First-principles data

a 6-atom Al cluster on bare ZrN(100), lowest form found, unreacted with the surface | RPBE (remark: the same calculation in r2SCAN+rVV10 missed its lab check; the program warned about an electronic state) | binding energy of one atom to the rest of the adsorbed cluster, relative to an isolated adatom (positive if bound): 0.35 eV
reaction Ti(CH3)2Cp2* → Ti(CH3)2(Cp)* + (Cp)* on Al-terminated Al3Ti(110) | r2SCAN+rVV10//rev-vdW-DF2 (remark: the same calculation in rev-vdW-DF2 missed its lab check; may include the slab's own magnetism; it probably has a faster way to split; only an estimate, as no saddle converged) | activation barrier relative to the adsorbed reactant: 1.92 eV | transition-state energy relative to the gas-phase reactant: 1.24 eV
reaction of HF with SiH(GeH3)(SiH3)2 in water to give SiF(GeH3)(SiH3)2 and H2, non-ionized species at 1 mol·L⁻¹ in pure water, solvent not modeled explicitly | DLPNO-CCSD(T)/CBS//B3LYP-D4 plus ωB97M-V/SMD solvation (remark: checked against only a few measurements; the continuum hydrates HF too weakly) | ΔG of reaction (25 °C): -64.0 kJ mol⁻¹
amorphous Ga-Zn oxide (Ga:Zn = 1:5), Zn atom (neighbours O at 1.93, 1.95, 1.97 and 2.07 Å; nearest metal Zn at 2.77 Å; 2.82 Å from the defect) at an O vacancy (charge +1; the missing O was bonded to 1 Ga and 2 Zn; nearest metals Zn at 1.7 Å, Zn at 1.8 Å, Ga at 2.5 Å, Zn at 2.7 Å and Zn at 2.8 Å) | HSE06 on r2SCAN geometries (remark: a learned potential made the glass; this form is never the stable one in HSE06) | site-projected s spin magnetisation (PAW sphere): -0.003 electrons | p component of the local spin magnetization in the PAW sphere: -0.002 electrons | spin-up minus spin-down d occupation in the atom's PAW sphere: 0.008 electrons
isolated Na⁰–Ru⁰ atom pair, lowest electronic state identified | scalar-relativistic r2SCAN | energy gap between the two lowest electronic configurations found at 2 Å: 0.26 eV | energy gap between the two lowest electronic configurations found at 2.2 Å: 0.17 eV | energy gap between the two lowest electronic configurations found at 2.4 Å: 0.09 eV
BH3* → BH2* + H* on Ru(0001) precovered with 11.8 F/nm², slab area 1.02 × 10⁻¹⁴ cm² per cell | optB88-vdW//rev-vdW-DF2 (remark: not checked against measurements) | reaction energy for separately adsorbed reactants and products: 0.49 eV
amorphous HfO2 film on amorphous Al2O3, O atom (bonded to 3 Hf at 2.03 to 2.24 Å; 1.8 Å from the defect's centre; 2.5 Å into the amorphous HfO2 from the interface) at an O vacancy (charge +1; spin moment 1 μB; 4.1 Å into the amorphous HfO2 from the interface) in a stack | PBEsol ΔSCF on HSE06 geometries (remark: atoms' shifts narrowly missed their lab check; one small model of the interface; includes a wider rearrangement of the stack) | initial-state (IS) core-level shift ΔE_IS of O 1s, with the mean binding energy inside the defect-free amorphous HfO2 taken as zero: 0.66 eV | final-state shift ΔE_FS(O 1s) vs. the mean line inside a-HfO2 without the defect: -0.05 eV
substrate-free Hf0.5Zr0.5O2 film with a thickness of 5 cation layers, cut parallel to the (111) plane of the polar Pca21 crystal, polar axis: c, ordering: alternate Hf/Zr planes, surface substitution: O → 2 F, count on each face: 2 per 45 Å² cell | one-shot HSE06 on r2SCAN+rVV10 orbitals and geometries (remark: not checked against measurements; includes the effect of the field from its faces' net charge) | area-normalized excess energy ΔE/2A (average of both faces, relative to the crystal and free HF and H2O at 0 K): -0.062 J/m^2 | E_rel w.r.t. bulk monoclinic P21/c, HF(g) and H2O(g) at 0 K: 48.5 meV per cation | oxygen-to-fluorine substitution energy of the bare film per O replaced by 2 F (reactant HF, byproduct H2O, negative if favorable): -1.923 eV
amorphous Al2O3 with 7.2 OH/nm², reaction O-H* + HfCpCl3 → O-Hf(C5H5)Cl2* + HCl (HfCpCl3 = trichloro(cyclopentadienyl)hafnium), at a gas pressure of 10 Pa, in a 1.11 nm² simulation cell | transition-state theory on rev-vdW-DF2//r2SCAN+rVV10 (remark: this method missed its lab check on sticking probabilities; a higher saddle may lie on the way; a lower path may exist; one patch of a glass that a learned potential made; other bonds change too; the slab has a lower form; with estimated vibrations) | log10(k_−1/s⁻¹) for the reverse step at 250 °C: 9.9 | base-10 logarithm of the reactive sticking coefficient, 250 °C: 0.0
zircon-type HfSiO4, Hf monovacancy (VHf), total magnetic moment 0 μB for q = 0 and 1 μB for q = -1 | HISS (remark: a lower electronic state was found; one charge is never the lowest (negative U); the carrier changes its orbital on the way; one vibration describes it poorly; such barriers missed their lab check, and real ones can be far lower) | Marcus barrier for conduction-band electron capture by the 0 charge state: 0.08 eV | ΔE_b for hole capture, q = -1 (classical, from potential energy curves along the configuration coordinate): 0.56 eV | Marcus activation energy for hole capture by the defect in charge state -1: 0.23 eV
HfCl4 adsorbed on bare Ir(111), coverage 0.98 per nm², intact | vdW-DF2 | shortest adsorbate–surface Hf–Ir distance: 2.62 angstrom
the aqueous cleavage of the Si-O bond of Si(NH2)(OH)2-OSiH3 (a cluster model of silicon oxynitride) by acid hydrolysis with H3O⁺, 3 further explicit waters, etchant at 1 mol/L, associative path | ωB97M-V/SMD//B3LYP-D4 (remark: this method missed its lab check; the change with temperature is unreliable; probably overstates the barrier, as another protonated group would leave first) | largest free energy barrier at 80 °C measured from the reactants or any preceding minimum: 34.4 kJ mol⁻¹ | per-bond log10 TST rate (rate in s⁻¹) for 1 M etchant at T = 80 °C: 7.8 | largest free energy barrier at 160 °C measured from the reactants or any preceding minimum: 51.3 kJ mol⁻¹ | per-bond log10 TST rate (rate in s⁻¹) for 1 M etchant at T = 160 °C: 6.8
loss of H⁻ from Ni(O)H on gas-phase electron attachment to leave neutral NiO | r2SCAN-D4//ωB97X-D3(BJ) (remark: not checked against measurements; a ground state's spin is unsure) | minimum energy thermochemically required for the reaction at 0 K: 1.37 eV
excess Na atom in non-crystalline SrTiO3, E_F = E_CBM − E_g/2 | PBEsol on r2SCAN geometries (remark: not checked against measurements; a learned potential made the glass) | q of the most stable charge state: 1 e
diamond cubic Si, Sn-vacancy complex (VSi–SnSi), charge -1, spin 1/2, about C2h symmetry, nucleus: Si with 4 Si at 2.35 to 2.36 Å, 3.9 Å from the atom with the most spin, mean of 4 alike | DD-PBE0 on HSE06 geometries (remark: sensitive to the k-mesh; the isotropic part lacks core polarization) | isotropic ²⁹Si hyperfine parameter A_iso: -6.56 MHz | silicon-29 dipolar hyperfine coupling constant (A∥ − A_iso)/2: -2.28 MHz
4H-SiC, F–O defect pair (F_i–O_C), 4H polytype, charge 0, spin 1/2, on the quasi-cubic site of C, about Cs symmetry, nucleus: Si with 3 C at 1.84 to 1.85 Å and 1 F at 1.98 Å, with the most spin | HSE (remark: the isotropic part lacks core polarization) | isotropic ²⁹Si hyperfine parameter A_iso: -79.6 MHz | silicon-29 dipolar hyperfine coupling constant (A∥ − A_iso)/2: -44.3 MHz
AlMe3 adsorbed on Pt(111), with a quarter layer of O in fcc hollows (2×2), intact molecule, surface coverage 0.94 nm^-2 | rev-vdW-DF2 (remark: not checked against measurements; counts from the monomer, though the vapour can be largely dimers; at best metastable, as a reacted form is lower in r2SCAN+rVV10) | adsorption energy (negative if bound): -0.73 eV
polar orthorhombic (Pca21) HfO2 with Y on 6.25% of the cation sites and F on 3.12% of the anion sites, no applied stress, Hf30Y2O62F2 quasirandom supercell (one configuration), homogeneous reversal via polar-spacer layer interchange | r2SCAN+rVV10 | average relative displacement of anions and cations on polarization reversal: 0.560 angstrom | path-averaged effective charge of an anion: -1.91 e
gaseous Rh(NH2)(OAc)2⁺, cation of: bis(acetato)(amido)rhodium | ωB97M-V//ωB97X-D3(BJ) | ground-state 2S + 1 value: 2
Ir adatom on the Ir/Si-terminated (010) surface of MnP-type IrSi, ideal bulk-truncated surface | r²SCAN (remark: not checked against measurements; the perfect crystal would probably distort at 0 K; a lower path may exist; may include the magnetism of the slab's underside; uses lower magnetic states in which it wasn't relaxed; this ideal face wouldn't be stable in equilibrium; the crystal distorts easily, so it may depend on the cell) | Vineyard pre-exponential factor of the jump rate across [100]: 53 THz | magnitude of the imaginary frequency at the saddle point, across [100]: 2.2 THz
outward migration of O at the Si-terminated (111) face of C54-phase TiSi2, axes a < b < c, 1.5 O atoms/nm², from its most stable site 2.15 to 4.3 Å deep to that up to 2.15 Å deep | BEEF-vdW on rescaled rev-vdW-DF2 geometries (remark: not checked against measurements; the clean surface is partly reconstructed) | overall energy barrier without zero-point correction: 0.48 eV
AlAs (#216), 30° Shockley partial, Burgers vector 1/6⟨112⟩, line along ⟨110⟩, glide plane (111), core structure: glide set, with its core atoms paired along the line, dipole array with cores 19 Å apart | r²SCAN (remark: not checked against measurements) | smallest bond angle in the arsenic-core dislocation structure: 91 ° | widest bond angle at the arsenic core: 125 ° | (ΔV/V_bulk)_min of the atomic Voronoi cells at the As core: -5.0 % | upper limit of the per-atom Voronoi volume change with respect to the perfect crystal, As core: 7.8 %
O interstitial near the amorphous Al2O3/amorphous InGa3Zn2O8 interface, amorphous Al2O3 layer, 2.9 Å away from interface 2, bonded to 4 aluminum atom(s) when the charge is +2 and 3 when it is -2 | HSE (remark: one site in one model; the glass itself may hold the carrier; the defect moves or rebonds away from this site; this method missed its lab check; includes rebonding) | mass-weighted displacement ΔQ between charge states +2 and 0: 12.4 amu^½ Å
reaction WBr5(g) → W(s) + 5/2 Br2(g) | RPBE//rev-vdW-DF2 (remark: this method missed its lab check, putting depositions too far uphill) | reaction energy from total electronic energies: 3.13 eV | reaction free energy at 200 °C with each gas at 1 bar: 2.23 eV | reaction free energy at 300 °C with each gas at 1 bar: 2.05 eV | reaction free energy at 400 °C with each gas at 1 bar: 1.88 eV